crystal & space group & case & functional & remark & calculated bandgap energy [eV] & measured \\
\hline
V2WNb2 & R-3m & - & DFT-PBEsol & - & 0.00 & - \\
monoclinic Bi2SeSTe & Cm & - & DFT (LDA) & - & 0.83 & - \\
LiTiRhPb & F-43m & - & DFT-HSE06 & - & 1.49 & - \\
Zn2BN2Cl & C2/c & - & DFT-r2SCAN & - & 2.88 & - \\
rock-salt CaO & Fm-3m & - & RS-DDH & - & 6.13 & band gap = 6.9 eV (rocksalt) \\
Hf2Ta3VC6 & P3m1 & - & PBEsol+DMFT & - & 0.00 & - \\
CuBC4N4 & P-43m & - & DFT-r2SCAN & - & 3.46 & - \\
cubic Co$_6$In$_2$CN & Fm$\bar{3}$m & - & HSE12s & - & 0.00 & - \\
monoclinic ordered AlSb$_{0.6}$As$_{0.4}$ & Cm & biaxial ε$_∥$ = +0.75%, (001) plane & DFT-PBEsol & - & 1.02 & - \\
monoclinic HfSnS$_2$Se$_2$ & Pm & - & DFT-r2SCAN & - & 0.00 & - \\
trigonal Cu$_3$O (copper oxide) & P$\bar{3}$1m & - & HSE12 & doubtful & 0.48 & - \\
trigonal MgZn$_5$S$_3$Se$_3$ & P3m1 & under biaxial strain of +2.4% in the (0001) plane, other dimensions fixed & DD-RSH-CAM & - & 3.27 & - \\
cubic VCoSi (vanadium cobalt silicide) & F$\bar{4}$3m & biaxial ε$_∥$ = +2.4%, (001) plane & DFT-HSE06 & - & 1.22 & - \\
monoclinic Au$_2$GeSe$_3$ & Cc & - & DFT-PBEsol & - & 0.51 & - \\
tetragonal Sr$_2$CaAl$_3$ intermetallic & P4/mmm & lattice fixed to that of Sr$_2$CaMg$_3$ & DFT-HSE06 & - & 0.00 & - \\
tetragonal Ag$_2$Cu intermetallic & I4/mmm & - & PBEsol+SOC & - & 0.00 & - \\
ZrTiTa2Si2 & P4mm & - & DFT-HSE06 & - & 0.00 & - \\
O3-LiMoO$_2$ & - & P = 2 GPa & HSE12s & - & 0.00 & - \\
monoclinic Cd$_3$STe$_2$ & C2 & lattice fixed to that of Hg$_3$STe$_2$ & DFT-HSE06 & doubtful: this method may have relaxed the cell to another structure than the given one & 0.93 & - \\
orthorhombic SrMgAuSi$_2$ (strontium magnesium gold silicide) & F222 & - & BLYP & - & 0.00 & - \\
monoclinic AgAsO$_3$ & C2/m & - & DFT-HSE06 & - & 1.96 & - \\
Al2NP & Pmn21 & -1.5% biaxial strain in the (001) plane & evGW0@r2SCAN & - & 1.50 & - \\
β-Y$_2$NCl$_3$ & - & - & DFT-HSE06 & - & 3.18 & - \\
tetragonal YGaN$_2$ (yttrium gallium nitride) & P$\bar{4}$m2 & uniaxial [100] strain of +1% & CAM-B3LYP & - & 4.56 & - \\